Calculated properties

We ran r2SCAN on LiSr2Zn2As3 (space group P63/mmc) and found that its electronic permittivity by r2SCAN is 9.76.
When RbCuZnS2 (space group I-4m2) is calculated with r2SCAN, the electronic permittivity by r2SCAN is 5.03.
When LiCuMgSe2 (space group P3m1) is calculated with r2SCAN, the electronic permittivity by r2SCAN is 6.81.
As measured, Al2O3 (phase not stated) has an electronic permittivity of 3.1 (square of refractive index). When Al2O3 (space group Pna21) is calculated with r2SCAN, the electronic permittivity by r2SCAN is 3.03.
When chalcopyrite AgAlS2 is calculated with r2SCAN, the electronic permittivity by r2SCAN is 5.30.
When CuCd2InSe4 (space group I-42m) is calculated with r2SCAN, the electronic permittivity by r2SCAN is 9.07.
We ran r2SCAN on CuMgSi3N5 (space group Cc) and found that its electronic permittivity by r2SCAN is 4.94.
When InGa3Te4 (space group R3m) is calculated with r2SCAN, the electronic permittivity by r2SCAN is 8.70.